Calculated properties

Q: What does r2SCAN give for Co₂GaGe₂ (space group #164)?
A: The calculated density is 8.23 g/cm³, the crystal binding energy relative to isolated atoms is 4.07 eV per atom and the D(E_F) is 0.297 per eV per atom.